| Crystal | Functional | Remark | Surface reaction energy ΔE, each adsorbate in its own cell [eV] |
|---|---|---|---|
| conversion of the ring species cyclo[C(CH2)CCHCHCH]* to cyclo[C(CH)CCHCHCH]* with release of H* onto Al/Sc-terminated Al3Sc(111) | rev-vdW-DF2 | not checked against measurements | 0.09 |